Computed values

hexagonal La2O3, phosphorus interstitial migration, path: the lowest for long-range travel within one plane, charge -1 by DFT-r2SCAN (remark: a rival form or path lies close; not checked against measurements) → migration barrier at a hydrostatic volume change of -1.5% 1.136 eV, migration barrier at a hydrostatic volume change of +1.5% 1.126 eV, migration barrier at -2% biaxial strain in the (001) plane 0.863 eV, migration barrier at +2% biaxial strain in the (001) plane 1.386 eV, migration barrier at -1% strain under uniaxial stress along [100] in the most favourable orientation 0.981 eV, migration barrier at +1% strain under uniaxial stress along [100] in the most favourable orientation 1.085 eV
Nb, V_Nb-mediated Mo_Nb diffusion, path: the lowest for long-range travel by DFT-PBEsol (remark: this method makes the host too soft in shear; a rival form or path lies close; an unconfirmed saddle; this method missed its lab check) → migration barrier at a hydrostatic volume change of -1.5% 1.137 eV, migration barrier at a hydrostatic volume change of +1.5% 1.132 eV, migration barrier at -2% biaxial strain in the (110) plane in the most favourable orientation 1.041 eV, migration barrier at +2% biaxial strain in the (110) plane in the most favourable orientation 1.062 eV, migration barrier at -1% strain under uniaxial stress along [100] in the most favourable orientation 1.123 eV, migration barrier at +1% strain under uniaxial stress along [100] in the most favourable orientation 1.121 eV
Ge, tin interstitial migration, path: the lowest for long-range travel, charge +2 by DFT-r2SCAN (remark: a rival form or path lies close; this method missed its lab check) → migration barrier at a hydrostatic volume change of -1.5% 1.291 eV, migration barrier at a hydrostatic volume change of +1.5% 1.289 eV, migration barrier at -2% biaxial strain in the (001) plane in the most favourable orientation 1.289 eV, migration barrier at +2% biaxial strain in the (001) plane in the most favourable orientation 1.275 eV, migration barrier at -1% strain under uniaxial stress along [110] in the most favourable orientation 1.277 eV, migration barrier at +1% strain under uniaxial stress along [110] in the most favourable orientation 1.265 eV
AlN, sodium interstitial migration, path: the lowest for long-range travel within one plane, charge +1 by DFT-r2SCAN (remark: depends on the cell's size; not checked against measurements) → migration barrier at a hydrostatic volume change of -1.5% 1.527 eV, migration barrier at a hydrostatic volume change of +1.5% 1.359 eV, migration barrier at -2% biaxial strain in the (001) plane 1.219 eV, migration barrier at +2% biaxial strain in the (001) plane 1.628 eV, migration barrier at -1% strain under uniaxial stress along [100] in the most favourable orientation 1.400 eV, migration barrier at +1% strain under uniaxial stress along [100] in the most favourable orientation 1.477 eV
MgO (space group Fm-3m), As migration by the interstitial mechanism, path: the lowest for long-range travel, charge +3 by DFT-r2SCAN (remark: not checked against measurements) → migration barrier at a hydrostatic volume change of -1.5% 1.967 eV, migration barrier at a hydrostatic volume change of +1.5% 1.838 eV, migration barrier at -2% biaxial strain in the (001) plane in the most favourable orientation 1.758 eV, migration barrier at +2% biaxial strain in the (001) plane in the most favourable orientation 1.433 eV, migration barrier at -1% strain under uniaxial stress along [110] in the most favourable orientation 1.912 eV, migration barrier at +1% strain under uniaxial stress along [110] in the most favourable orientation 1.781 eV
zinc-blende ZnS (space group F-43m), fluorine interstitial migration, path: the lowest for long-range travel, charge -1 by DFT-r2SCAN (remark: not checked against measurements) → migration barrier at a hydrostatic volume change of -1.5% 1.332 eV, migration barrier at a hydrostatic volume change of +1.5% 1.365 eV, migration barrier at -2% biaxial strain in the (001) plane in the most favourable orientation 1.268 eV, migration barrier at +2% biaxial strain in the (001) plane in the most favourable orientation 1.287 eV, migration barrier at -1% strain under uniaxial stress along [110] in the most favourable orientation 1.318 eV, migration barrier at +1% strain under uniaxial stress along [110] in the most favourable orientation 1.298 eV
theta-Al2O3 (space group C2/m), fluorine interstitial migration, path: the lowest for long-range travel along one line, charge -1 by DFT-r2SCAN (remark: not checked against measurements) → migration barrier at a hydrostatic volume change of -1.5% 0.599 eV, migration barrier at a hydrostatic volume change of +1.5% 0.699 eV, migration barrier at -2% biaxial strain in the (001) plane 0.588 eV, migration barrier at +2% biaxial strain in the (001) plane 0.752 eV, migration barrier at -1% strain under uniaxial stress along [100] 0.538 eV, migration barrier at +1% strain under uniaxial stress along [100] 0.760 eV
4H-SiC (space group P63mc), V_Si-mediated P_Si diffusion, path: the lowest for long-range travel within one plane, charge +1 by DFT-r2SCAN (remark: a change of spin could lower the barrier; a rival form or path lies close; not checked against measurements) → migration barrier at a hydrostatic volume change of -1.5% 5.728 eV, migration barrier at a hydrostatic volume change of +1.5% 5.200 eV, migration barrier at -2% biaxial strain in the (001) plane 5.806 eV, migration barrier at +2% biaxial strain in the (001) plane 5.074 eV, migration barrier at -1% strain under uniaxial stress along [100] in the most favourable orientation 5.448 eV, migration barrier at +1% strain under uniaxial stress along [100] in the most favourable orientation 5.382 eV
bixbyite In2O3 (space group Ia-3), Cu migration by the interstitial mechanism, path: the lowest for long-range travel, charge +1 by DFT-r2SCAN (remark: not checked against measurements) → migration barrier at a hydrostatic volume change of -1.5% 0.377 eV, migration barrier at a hydrostatic volume change of +1.5% 0.397 eV, migration barrier at -2% biaxial strain in the (001) plane in the most favourable orientation 0.389 eV, migration barrier at +2% biaxial strain in the (001) plane in the most favourable orientation 0.407 eV, migration barrier at -1% strain under uniaxial stress along [110] in the most favourable orientation 0.397 eV, migration barrier at +1% strain under uniaxial stress along [110] in the most favourable orientation 0.396 eV
Si, chlorine interstitial migration, path: the lowest for long-range travel, charge +1 by DFT-r2SCAN (remark: this method missed its lab check) → migration barrier at a hydrostatic volume change of -1.5% 1.872 eV, migration barrier at a hydrostatic volume change of +1.5% 1.823 eV, migration barrier at -2% biaxial strain in the (001) plane in the most favourable orientation 1.717 eV, migration barrier at +2% biaxial strain in the (001) plane in the most favourable orientation 1.716 eV, migration barrier at -1% strain under uniaxial stress along [110] in the most favourable orientation 1.867 eV, migration barrier at +1% strain under uniaxial stress along [110] in the most favourable orientation 1.869 eV
baddeleyite (ZrO2), copper interstitial migration, path: the lowest for long-range travel within one plane, charge +1 by DFT-r2SCAN (remark: not checked against measurements) → migration barrier at a hydrostatic volume change of -1.5% 1.833 eV, migration barrier at a hydrostatic volume change of +1.5% 1.608 eV, migration barrier at -2% biaxial strain in the (001) plane 1.912 eV, migration barrier at +2% biaxial strain in the (001) plane 1.527 eV, migration barrier at -1% strain under uniaxial stress along [100] 1.756 eV, migration barrier at +1% strain under uniaxial stress along [100] 1.692 eV
Cu (space group Fm-3m), B migration by the interstitial mechanism, path: the lowest for long-range travel by DFT-PBEsol (remark: this method missed its lab check) → migration barrier at a hydrostatic volume change of -1.5% 0.980 eV, migration barrier at a hydrostatic volume change of +1.5% 0.931 eV, migration barrier at -2% biaxial strain in the (111) plane in the most favourable orientation 0.755 eV, migration barrier at +2% biaxial strain in the (111) plane in the most favourable orientation 0.740 eV, migration barrier at -1% strain under uniaxial stress along [100] in the most favourable orientation 0.916 eV, migration barrier at +1% strain under uniaxial stress along [100] in the most favourable orientation 0.930 eV
Ag, V_Ag-mediated Ti_Ag diffusion, path: the lowest for long-range travel by DFT-PBEsol (remark: a rival form or path lies close; this method missed its lab check) → migration barrier at a hydrostatic volume change of -1.5% 0.859 eV, migration barrier at a hydrostatic volume change of +1.5% 0.811 eV, migration barrier at -2% biaxial strain in the (111) plane in the most favourable orientation 0.872 eV, migration barrier at +2% biaxial strain in the (111) plane in the most favourable orientation 0.778 eV, migration barrier at -1% strain under uniaxial stress along [100] in the most favourable orientation 0.807 eV, migration barrier at +1% strain under uniaxial stress along [100] in the most favourable orientation 0.772 eV
rhombohedral LaAlO3 (space group R-3c), V_O-mediated N_O diffusion, path: the lowest for long-range travel, charge +1 by DFT-r2SCAN (remark: rough, as the host's stress is far from linear; a rival form or path lies close; an unconfirmed saddle; not checked against measurements) → migration barrier at a hydrostatic volume change of -1.5% 1.327 eV, migration barrier at a hydrostatic volume change of +1.5% 1.183 eV, migration barrier at +2% biaxial strain in the (001) plane 1.066 eV, migration barrier at -1% strain under uniaxial stress along [100] in the most favourable orientation 1.289 eV
polar orthorhombic HfO2 (space group Pca21), titanium interstitial migration, path: the lowest for long-range travel along one line, charge +2 by DFT-r2SCAN (remark: depends on the cell's size; a change of spin could lower the barrier; the supercell may bias an open shell's anisotropy; not checked against measurements) → migration barrier at a hydrostatic volume change of -1.5% 2.790 eV, migration barrier at a hydrostatic volume change of +1.5% 2.868 eV, migration barrier at -2% biaxial strain in the (001) plane 2.858 eV, migration barrier at +2% biaxial strain in the (001) plane 2.826 eV, migration barrier at -1% strain under uniaxial stress along [100] 2.844 eV, migration barrier at +1% strain under uniaxial stress along [100] 2.823 eV
BN (space group F-43m), Co migration by the interstitial mechanism, path: the lowest for long-range travel, charge 0 by DFT-r2SCAN (remark: a rival form or path lies close; not checked against measurements) → migration barrier at a hydrostatic volume change of -1.5% 0.794 eV, migration barrier at a hydrostatic volume change of +1.5% 0.864 eV, migration barrier at -2% biaxial strain in the (001) plane in the most favourable orientation 0.684 eV, migration barrier at +2% biaxial strain in the (001) plane in the most favourable orientation 0.856 eV, migration barrier at -1% strain under uniaxial stress along [110] in the most favourable orientation 0.749 eV